ωB97X-D3(BJ) predicts that gaseous AsH(NH2) (name: amidohydridoarsenic) has a Hirshfeld charge on the As atom of 0.08 e, a Hirshfeld charge on the lone H on the central As of -0.03 e, a Hirshfeld charge on the amido ligand of -0.05 e, a Hirshfeld spin population on the As atom of 0.79, a Hirshfeld spin population on the lone H on the central As of 0.03 and a Hirshfeld spin population on the amido ligand of 0.18. PBE0-D4//rev-vdW-DF2 gives solid In2(C2H7N2)2(Me)4 (C2H7N2 has SMILES CN(C)[NH-]) (molecular crystal, space group P-1, 1 formula unit per primitive cell, hypothetical packing copied from the Ga analogue) (remark: the same calculation in rev-vdW-DF2 missed its lab check on differences between like compounds; melting and decomposition are ignored; this method overstates metal-organics' vapor pressures, on average over tenfold; the real compound may be bridged, and far less volatile) a log10 of the vapor pressure in Pa (0 °C) of 0.5, a log10 of the vapor pressure in Pa (25 °C) of 1.9, a log10 of the vapor pressure in Pa (50 °C) of 3.1, a log10 of the vapor pressure in Pa (100 °C) of 5.0 and a sublimation temperature at a vapor pressure of 1 Torr of 302 K. scalar-relativistic r2SCAN gives a single gas-phase pair of neutral F and S atoms (lowest electronic state found, classical scattering by the repulsive part of the potential, S striking F at rest, by laboratory energy) (remark: not checked against measurements) a nuclear stopping cross section (at 269 eV) of 257 eV Å², a nuclear stopping cross section (at 806 eV) of 464 eV Å², a nuclear stopping cross section (at 2688 eV) of 660 eV Å² and a nuclear stopping cross section (at 8063 eV) of 789 eV Å². HSE06-D3(BJ)//r2SCAN+rVV10 with a ωB97M-V cluster correction gives the etch step (*Ge)2(*GeH)GeF + HF(g) + NH3(g) → (*Ge)(*GeH)GeF2 + *GeH + NH3(g) (HF breaking the Ge-Ge back bond, with NH3 as the proton's relay) on hydrogen-passivated Ge(100)-2×1 surface with one hydrogen atom on each dimer atom (1.28 nm² cell) (remark: not checked against measurements) a co-adsorption energy of both molecules before reaction (negative if bound) of -1.08 eV, a reaction energy (from the separated reactants to the separated products) of 0.08 eV, a reaction energy (from the separated reactants to the adsorbed products, before desorption) of -0.27 eV and a desorption energy of the gaseous product of 0.35 eV.